compound & space group & method & ΔHf [eV per atom] \\
\hline
AgBr3 & #166 & r2SCAN & -0.36 \\